First-principles data

hafnon (hafnium silicate), titanium incorporated on the hafnium sublattice adjacent to boron incorporated on the silicon sublattice, in its lowest form at each charge by HSE (remark: the pair may not be bound; not checked against measurements) → ΔV_rel (q = -2, EF = EV) -5.8 Å³, relaxation volume ΔV_rel of the -2 charge state, Fermi energy at the conduction band edge -13.7 Å³
rhodium silicide in Pnma, suspended (001)-oriented film, 1.28 nm in thickness,, 16 atomic layers, both faces Si-terminated and cut 0.93 Å above the next Rh layer by PBEsol on rescaled r2SCAN geometries (remark: this method missed its lab check on elements' work functions) → work function Φ 4.76 eV
α-Al2O3 in R-3c, C on O's site next to F on O's site, charge 0, spin 1/2, about C1 symmetry, nucleus: Al with 4 O at 1.82 to 2.08 Å and 1 C at 1.97 Å, 1.97 Å from the atom with the most spin by PBEsol on HSE06 geometries (remark: the isotropic part lacks core polarization) → isotropic ²⁷Al HFCC 69.6 MHz, ²⁷Al dipolar hyperfine coupling b (A∥ = a_iso + 2b) 8.50 MHz
F/α-cristobalite SiO2(101) at a coverage of 4.9 nm⁻², etch step (*O)2SiF2 + Cl2(g) → (*O)SiClF2 + *OCl (Cl2 breaking the Si-O back bond; once the site has reacted with 1 HF), 1.63 nm² cell by r2SCAN+rVV10 (remark: this method missed its lab check on barriers; a higher saddle may lie on the way; a lower path may exist) → E_act (adsorbed reactants → TS) 2.69 eV, TS energy relative to isolated reactants 2.41 eV, reverse activation energy 1.42 eV, overall barrier height (largest energy of any state relative to any preceding state) 2.69 eV
Ga-Zn-O in the amorphous phase (Ga:Zn at. ratio 5:1), Zn atom (neighbours O at 1.95, 1.95 and 1.97 Å; H at 1.61 Å; nearest metal Ga at 2.89 Å; 1.61 Å from the defect) at interstitial H (charge -1; as H on metal; nearest metals Zn at 1.6 Å, Ga at 1.7 Å, Ga at 3.0 Å, Ga at 3.1 Å and Ga at 3.6 Å) by r2SCAN ΔSCF (remark: not checked against measurements; a learned potential made the glass; usually not the lowest form at this charge; without the cell's charged background, about 0.2 eV higher per unit of positive charge) → Zn 2p core-level binding energy shift relative to the Zn average in the defect-free film -0.28 eV
a-ZrO2, reaction Zr-O + H2S → Zr-SH + H-O of one molecule with one Zr-O bond, at one 2.18 Å bond picked as typical, with the attacked Zr bonded to 7 O, and the leaving O to 3 Zr at angles of 102° and 103° to the bond by rev-vdW-DF2 on r2SCAN+rVV10 geometries (remark: barely checked against measurements; a learned potential made the glass; other bonds change too; probably about 0.2 eV too low, to judge by coupled cluster on molecules; the search is unsure in glasses with a metal; the attacked bond doesn't fully break; a higher saddle may lie on the way) → saddle-point energy (isolated molecule + pristine glass taken as zero) 3.98 eV, Ea (from the molecule's lowest state next to the bond) 0.54 eV
Ga-Zn-O in the amorphous phase (Ga:Zn at. ratio 1:5), Ga atom (bonded to 4 O; 3.10 Å from the defect) at interstitial H (charge -1; as H on metal; nearest metals Zn at 1.5 Å, Zn at 2.0 Å, Zn at 2.7 Å, Zn at 2.8 Å and Zn at 3.0 Å) by LAK on r2SCAN geometries (remark: such values missed their lab check; a learned potential made the glass; usually not the lowest form at this charge) → ⁷¹Ga quadrupole coupling constant (C_Q) 6.7 MHz
amorphous InGaZnO_x (In/Ga/Zn molar ratio 1/2/1), In atom (bonded to 5 O; 2.00 Å from the defect) at an O vacancy (charge +2; the missing O was bonded to 1 In and 3 Ga; nearest metals In at 2.0 Å, Ga at 2.3 Å, Ga at 2.3 Å, Ga at 2.6 Å and Ga at 3.4 Å) by r²SCAN (remark: not checked against measurements; a learned potential made the glass; includes a lasting rearrangement of the glass; without the cell's charged background, about 0.2 eV higher per unit of positive charge; with the core hole its sign may differ) → ΔEB(In 1s, initial state) with respect to the pristine-film In average 0.62 eV, initial-state contribution to the In 1s binding energy shift, referenced to the same atom with no defect present 0.16 eV
ZnO(0001) (wurtzite, hydroxylated, 5.6 bridging OH/nm²), C atom (in C3H7O; bonded to 3 H and C; one of 2 alike) of reacted iPrOH (split into C3H7O (on Zn) and H (on O)), coverage 0.92 per nm² by HSE06 ΔSCF on r2SCAN+rVV10 geometries (remark: the slab has an unscreened polarization field; the slab's own field lowers the top's lines by roughly 0.2 eV against the substrate's; other products may be lower) → C 1s binding energy (referenced to the vacuum level of the adsorbate-free surface, calibrated to one measured line) 288.19 eV
reaction Al(CH3)2Cl* → Al(CH3)2* + Cl* on Al-terminated θ-CuAl2(001) precovered with 2.2 Me-amd per nm², 1.83 nm² cell, Me-amd: N,N'-dimethylacetamidinate by optB88-vdW//rev-vdW-DF2 (remark: the same calculation in rev-vdW-DF2 missed its lab check on clean surfaces' barriers; the layer has a lower arrangement that the search missed; counts from the reactant's rearranged layer; the top may be too high, as its layer is in a higher form than the reactant's; the clean surface's cell may differ in width) → change in transition-state energy from the clean surface, with both energies relative to the gas -0.25 eV
amorphous InGaZnO_x (In/Ga/Zn molar ratio 3/1/1), O atom (bonded to 2 In and 1 Ga at 1.85 to 2.19 Å), defect-free, quenched sample 5 by HSE06 on r2SCAN geometries (remark: such values missed their lab check; a learned potential made the glass) → oxygen-17 quadrupolar coupling C_Q 5.57 MHz
Ga-Zn-O in the amorphous phase (Ga:Zn at. ratio 1:1), O atom (bonded to 1 Ga and 3 Zn; 2.51 Å from the defect) at an O vacancy with one H 2.2 Å away (charge -1; as H on metal; the missing O was bonded to 2 Ga and 2 Zn; the metals nearest to the vacant site are Ga at 1.4 Å, Ga at 1.6 Å, Zn at 2.1 Å, Zn at 2.6 Å and Zn at 2.7 Å) by LAK on r2SCAN geometries (remark: such values missed their lab check; a learned potential made the glass; metals trap two of the electrons) → oxygen-17 quadrupolar coupling C_Q 2.78 MHz
tantalum nitride in P-62m, manganese incorporated on the nitrogen sublattice, rich limits set by the pure elements or spontaneous vacancies, ignoring other compounds by RPBE on r2SCAN geometries (remark: not checked against measurements; may not be converged with the cell's size) → dissolution energy of Mn from bulk Mn (Ta-rich) 4.15 eV, dissolution energy of Mn from bulk Mn (N-rich) 6.11 eV
N2H4* → 2 NH2* on CO-precovered Mo(110) (12.5 CO/nm²), 1.12 nm² cell by RPBE//rev-vdW-DF2 (remark: any barrier to entering the layer is left out) → apparent activation energy relative to the gas-phase reactant 1.51 eV
amorphous In-Zn oxide (In:Zn = 2:1), O atom (bonded to 1 In and 3 Zn; 3.51 Å from the defect) at interstitial H (charge +1; as a hydroxyl; nearest metals Zn at 2.4 Å, In at 2.5 Å, Zn at 2.5 Å, In at 2.9 Å and Zn at 3.1 Å) by HSE06 on r2SCAN geometries (remark: such values missed their lab check; a learned potential made the glass; the sign means little, as η is near 1) → oxygen-17 quadrupolar coupling C_Q 1.74 MHz
cleavage of the Mo–O bond by aqueous HF2⁻ in the MoO2(OH)-OMoO2OH cluster model of MoO3, 3 further explicit waters, etchant at 1 mol/L, a path on which the metal first binds the new group by LC-ωPBE-D3(BJ)/SMD//B3LYP-D4 (remark: this method missed its lab check; includes the metal's uptake of water; the metal may hold too few waters; forms with a further bridge, which can be much lower, were left out) → ΔG(separated reactants → product complex) at 25 °C -32.4 kJ/mol